Q: What does r²SCAN + transition-state theory give for V_O in low-density a-InGaZnO4 (5.24 g/cm³) (168-atom model no. 6) (remark: a learned potential made the glass; not checked against measurements; corrected for the glass's own relaxation)?
A: The activation energy of the defect's diffusivity (charge +2, 100 to 400 °C) is 1.61 eV and the log10 of the diffusivity's Arrhenius prefactor in cm²/s (charge +2, 100 to 400 °C) is -1.4.